Within r²SCAN+rVV10, a full inhibitor layer of aniline (bound by aniline + OH* → C6H6N* + H2O) on hydroxylated m-HfO$_{2}$($\bar{1}$11) (2.3 terminal OH/nm², 2.3 bridging OH/nm²) (lateral cell area 1.31 nm², 4.6 molecules per square nanometre) (remark: this method missed its lab check on layers' densities and losses; the full layer is unfavourable at 200 °C and 100 Pa) is found to have a layer-averaged reaction energy per molecule of 0.27 eV. Within transition-state theory on optB88-vdW//r²SCAN+rVV10, the reaction Ru(tmm)(CO)3 → Ru(tmm)(CO)2* + CO (Ru(tmm)(CO)3 = tricarbonyl(trimethylenemethane)ruthenium) at a full inhibitor layer of (dimethylamino)dimethyl(octyl)silane (bound by SiMe2(nOct)(NMe2) + H* → SiC10H23* + C2H7N; 2.8 per nm²), less one molecule per cell, on amorphous SiO$_{2}$ surface bearing 4.1 OH groups per nm² (1.45 nm² supercell, gas pressure 10 Pa) (remark: not checked against measurements; an unconfirmed saddle; one patch of a glass that a learned potential made; the reference layer relaxed to a lower form; the separated products may be too high; the slab has a lower form; with estimated vibrations) is found to have a log10 of the net turnover frequency in s⁻¹ at 150 °C, neglecting competing reactions of -12.7, a log10 of the net turnover frequency in s⁻¹ at 250 °C, neglecting competing reactions of -10.6 and a log10 of the net turnover frequency in s⁻¹ at 350 °C, neglecting competing reactions of -9.1. H2 adsorbed on TiN(111), with a full layer of O in the places of the next N, and H on one O in three, carrying the product of O-H* + Ru(dmbd)(CO)3 → O-Ru(CO)3(dmbd·H)* (0.93 nm² cell) was studied in optB88-vdW//r²SCAN+rVV10 (remark: not checked against measurements; includes a rearrangement of the surface), where its molecular adsorption energy, E(surface + molecule) − E(surface) − E(molecule) equals -0.20 eV.